Relaxed structures from a DFT study of Mn on Sn's site in SnO2 (P42/mnm)

They can include metastable forms, forms that only their symmetry keeps from distorting, and reference structures, such as a clean host or a free molecule. Many lattices were held, and may come from another functional. Learned potentials proposed many of the starting structures, and made any amorphous part.

A supercell with the defect (1 Mn, 80 O and 39 Sn atoms, charge -1, net moment 4 μB), relaxed in HSE06:
120
Lattice="9.5191 -4.7596 -6.4013 -4.7596 -9.5191 6.4013 -9.5191 4.7596 -6.4013" pbc="T T T"
O 0.949 -0.953 -11.169
O 1.467 -3.331 -9.583
O -1.468 -1.449 -9.598
Sn 0.022 -0.022 -9.646
O -3.278 1.442 -9.618
O -3.834 -5.673 -8.009
O -0.928 -3.834 -8
O 3.829 -3.839 -7.994
Sn -2.388 -2.373 -8.007
Sn 2.374 -2.382 -7.992
O -3.85 -0.915 -8
O 0.924 -0.927 -7.997
O -5.696 0.946 -8.009
O -3.308 -8.073 -6.403
O -1.452 -6.22 -6.401
O 3.301 -6.215 -6.401
Sn -4.758 -4.762 -6.406
Sn -0.01 -4.761 -6.398
Sn 4.76 -4.751 -6.399
O -3.306 -3.297 -6.403
O 1.447 -3.301 -6.389
O 6.198 -3.287 -6.407
O -1.464 -1.455 -6.403
O -6.224 -1.45 -6.403
Sn -4.776 0.022 -6.407
Sn 0 0 -6.402
O -8.053 1.435 -6.395
O -3.299 1.46 -6.414
O -5.632 -8.642 -4.888
O -0.914 -8.605 -4.797
O 3.838 -8.592 -4.809
Sn -7.094 -7.179 -4.826
Sn -2.399 -7.169 -4.819
Sn 2.379 -7.138 -4.802
Sn 7.16 -7.111 -4.819
O -3.829 -5.673 -4.804
O 0.927 -5.674 -4.796
O 5.669 -5.674 -4.798
O -5.674 -3.828 -4.801
O -0.93 -3.835 -4.799
O 3.821 -3.828 -4.796
Sn -7.137 -2.379 -4.801
Sn -2.388 -2.373 -4.798
Sn 2.361 -2.37 -4.786
O -8.604 -0.934 -4.798
O -3.846 -0.914 -4.808
O 0.909 -0.912 -4.78
O -5.696 0.928 -4.801
Sn -7.159 2.393 -4.787
O -1.433 -10.996 -3.181
Sn 0.006 -9.531 -3.199
Sn 4.766 -9.512 -3.208
O -3.302 -8.06 -3.196
O 1.46 -8.065 -3.202
O 6.219 -8.05 -3.215
O -6.19 -6.237 -3.22
O -1.46 -6.228 -3.213
O 3.296 -6.212 -3.2
Sn -9.509 -4.774 -3.203
Sn -4.746 -4.757 -3.204
Sn -0.013 -4.762 -3.198
Sn 4.75 -4.745 -3.199
O -8.056 -3.307 -3.201
O -3.3 -3.291 -3.189
O 1.43 -3.282 -3.182
O -10.979 -1.469 -3.187
O -6.22 -1.454 -3.2
O -1.457 -1.459 -3.206
Sn -9.526 -0.007 -3.194
Sn -4.765 0.012 -3.203
O -3.326 1.477 -3.221
Sn 2.399 -11.912 -1.615
O 0.936 -10.447 -1.601
O -5.668 -8.607 -1.621
O -0.913 -8.605 -1.594
O 3.844 -8.585 -1.604
Sn -7.12 -7.149 -1.616
Sn -2.372 -7.146 -1.604
Sn 2.378 -7.139 -1.601
O -8.581 -5.691 -1.606
O -3.829 -5.684 -1.602
O 0.914 -5.691 -1.601
O -10.429 -3.845 -1.604
O -5.686 -3.844 -1.606
O -0.93 -3.846 -1.597
Sn -11.919 -2.407 -1.583
Sn -7.139 -2.381 -1.6
Sn -2.36 -2.349 -1.583
Sn 2.335 -2.34 -1.576
O -8.598 -0.927 -1.593
O -3.846 -0.913 -1.605
O 0.873 -0.876 -1.514
O -1.461 -10.979 0.012
O 3.293 -10.954 -0.007
Sn 0.016 -9.541 0.005
O -3.296 -8.064 0.001
O 1.465 -8.069 0.001
O -10.958 -6.232 0.005
O -6.206 -6.218 -0.013
O -1.454 -6.222 0.001
Sn -9.52 -4.768 -0.003
Sn -4.75 -4.758 -0.004
Sn -0.002 -4.757 0.004
O -8.06 -3.304 0
O -3.308 -3.299 -0.001
O -1.451 -1.446 0.001
O 0.936 -10.465 1.607
O -5.684 -8.592 1.595
O -0.91 -8.604 1.599
Sn -7.133 -7.137 1.59
Sn -2.372 -7.146 1.605
O -8.588 -5.68 1.592
O -3.832 -5.685 1.598
O -0.926 -3.846 1.607
O -1.481 -10.961 3.216
Sn -4.782 -9.496 3.244
O -3.292 -8.07 3.196
O -6.227 -6.188 3.181
O -5.709 -8.567 4.767
Mn -4.759 -9.518 6.402
